{"compound": "TiTa2O6", "space_group": "P42/mnm", "method": "r2SCAN+U, at 300 K with vibrations", "r2SCAN+U volume at 300 K including vibrational effects [Å³/atom]": 11.84}
{"compound": "LaTiSbO6", "space_group": "P6322", "method": "r2SCAN+U, at 300 K with vibrations", "r2SCAN+U volume at 300 K including vibrational effects [Å³/atom]": 13.76}
{"compound": "MgTiTeO6", "space_group": "P42nm", "method": "r2SCAN+U, at 300 K with vibrations", "r2SCAN+U volume at 300 K including vibrational effects [Å³/atom]": 10.91}
{"compound": "Er2Mo2O7", "space_group": "P1", "method": "r2SCAN+U, at 300 K with vibrations", "r2SCAN+U volume at 300 K including vibrational effects [Å³/atom]": 12.39}
{"compound": "Be3Fe2Si6O18", "space_group": "P6/mcc", "method": "r2SCAN+U, at 300 K with vibrations", "r2SCAN+U volume at 300 K including vibrational effects [Å³/atom]": 12.24}
{"compound": "nickel orthotitanate", "space_group": "Fd-3m", "method": "r2SCAN+U, at 300 K with vibrations", "r2SCAN+U volume at 300 K including vibrational effects [Å³/atom]": 10.51}
{"compound": "Ca3Mo2O7", "space_group": "Cc", "method": "r2SCAN+U, at 300 K with vibrations", "r2SCAN+U volume at 300 K including vibrational effects [Å³/atom]": 12.85}
{"compound": "SrMn2O3", "space_group": "Immm", "method": "r2SCAN+U, at 300 K with vibrations", "r2SCAN+U volume at 300 K including vibrational effects [Å³/atom]": 13.33}
{"compound": "TaMo2B3O12", "space_group": "I41/amd", "method": "r2SCAN+U, at 300 K with vibrations", "r2SCAN+U volume at 300 K including vibrational effects [Å³/atom]": 8.93}
{"compound": "FeAlTiO5", "space_group": "Cmc21", "method": "r2SCAN+U, at 300 K with vibrations", "r2SCAN+U volume at 300 K including vibrational effects [Å³/atom]": 10.91}
{"compound": "CaMnO3", "space_group": "Pnma", "method": "r2SCAN+U, at 300 K with vibrations", "r2SCAN+U volume at 300 K including vibrational effects [Å³/atom]": 10.44}
{"compound": "Pb2MoO4", "space_group": "P-421c", "method": "r2SCAN+U, at 300 K with vibrations", "r2SCAN+U volume at 300 K including vibrational effects [Å³/atom]": 17.33}
{"compound": "BeFeSiO4", "space_group": "R3", "method": "r2SCAN+U, at 300 K with vibrations", "r2SCAN+U volume at 300 K including vibrational effects [Å³/atom]": 10.82}
{"compound": "iron antimonate", "space_group": "Cmmm", "method": "r2SCAN+U, at 300 K with vibrations", "r2SCAN+U volume at 300 K including vibrational effects [Å³/atom]": 11.22}